Computed values

r²SCAN+U run on BaSrLaWO6 (P-1) finished: zz component of the Ba electric-field-gradient tensor in its principal axis system = 5.82 ×10²¹ V/m², ηQ(Ba) = 0.94, magnitude of e²qQ/h at the Ba site = 33.2 MHz, highest Ba NQR frequency = 18.9 MHz, zz component of the Sr electric-field-gradient tensor in its principal axis system = -7.01 ×10²¹ V/m², ηQ(Sr) = 0.21